Q: What does PBEsol give for SrPtP (space group P63/mmc)?
A: The incompressibility is 95 GPa.

Q: What does HSE06 give for Pd$_{7}$Zn (space group #139)?
A: The incompressibility is 168 GPa.

Q: What does PBEsol give for NbNi5 (space group F-43m)?
A: The incompressibility is 238 GPa.

Q: What does HSE06 give for MgCdZn2S4 (space group Cm)?
A: The incompressibility is 66 GPa.

Task: estimate the LDA result for Li$_{4}$OCl$_{2}$ (space group #139).
Answer: incompressibility 51 GPa

Task: estimate the PET-OMAD-S (machine-learned potential) result for NbWMoC$_{3}$ (space group #8).
Answer: incompressibility 314 GPa

Task: estimate the PBEsol result for ordered Ga$_{0.2}$Al$_{0.8}$N (space group #87).
Answer: incompressibility 257 GPa

Q: What does PBEsol give for Na$_{2}$Li$_{4}$AcScP$_{4}$ (space group #12)?
A: The incompressibility is 49 GPa.

Task: estimate the PBEsol result for Al$_{3}$N$_{2}$P (space group #157).
Answer: incompressibility 142 GPa

Task: estimate the SevenNet-l3i5 (machine-learned potential) result for Ti$_{6}$NbV$_{2}$Zn$_{3}$ (space group #65).
Answer: incompressibility 125 GPa

Task: estimate the PBEsol result for HfZrPdZn (space group #99).
Answer: incompressibility 135 GPa

Q: What does PBEsol give for ordered HgTe$_{0.25}$Se$_{0.75}$ (space group #215)?
A: The incompressibility is 49 GPa.

Task: estimate the PET-OMat-S (machine-learned potential) result for CuAlSn (space group F-43m).
Answer: incompressibility 71 GPa

Q: What does PBEsol give for Ag$_{3}$Ga (space group #221)?
A: The incompressibility is 111 GPa.

Q: What does PBEsol give for CaMoSe4 (space group I41/a) (remark: doubtful: differences from other cells or methods may come from unequal k-meshes, smearings or other settings)?
A: The incompressibility is 37 GPa.

Q: What does HSE06 give for Hf$_{2}$Mo (space group #63)?
A: The incompressibility is 127 GPa.

Q: What does PBEsol give for Ba$_{2}$Ag$_{2}$In (space group #71)?
A: The incompressibility is 37 GPa.

Q: What does SevenNet-0 (machine-learned potential) give for MgRuRhSi (space group F-43m)?
A: The incompressibility is 212 GPa.

Task: estimate the PET-MAD-S 1.6 (machine-learned potential) result for Ba$_{2}$BeAs$_{2}$ (space group #36).
Answer: incompressibility 37 GPa

Q: What does PET-MAD-S 1.6 (machine-learned potential) give for Hf4AlPC2 (space group P-6m2)?
A: The incompressibility is 151 GPa.

Q: What does HSE06 give for Pt$_{4}$Zn$_{3}$Al (space group #139)?
A: The incompressibility is 191 GPa.

Q: What does PET-OMat-S+D3(BJ) (machine-learned potential) give for KNa$_{2}$TlCl$_{4}$ (space group #10)?
A: The incompressibility is 23 GPa.

Q: What does PBEsol give for Cs3RbPd2Te2Se2 (space group P1)?
A: The incompressibility is 25 GPa.

Q: What does Stillinger-Weber (force field) give for CdZn$_{3}$S$_{2}$Se$_{2}$ (space group #38)?
A: The incompressibility is 78 GPa.

Task: estimate the PBEsol result for CuAlBr$_{4}$ (space group #82).
Answer: incompressibility 9 GPa

Q: What does MACE-MPA-0 (machine-learned potential) give for MnPd$_{3}$O$_{6}$ (space group #65)?
A: The incompressibility is 165 GPa.

Task: estimate the PBEsol result for HfSiO$_{4}$ (space group #186).
Answer: incompressibility 113 GPa

Q: What does HSE06 give for MgPt$_{2}$Al (space group #123)?
A: The incompressibility is 158 GPa.

Q: What does PBEsol give for BaCa$_{2}$PBi (space group #99)?
A: The incompressibility is 28 GPa.

Task: estimate the PET-MAD-S 1.6 (machine-learned potential) result for ScYTl$_{2}$Te$_{3}$S (space group #6).
Answer: incompressibility 33 GPa

Task: estimate the PBEsol result for ZrTiSi (space group #189).
Answer: incompressibility 146 GPa

Q: What does PET-MAD-S 1.6+D3(BJ) (machine-learned potential) give for ordered GaP$_{0.6}$As$_{0.4}$ (space group #44)?
A: The incompressibility is 74 GPa.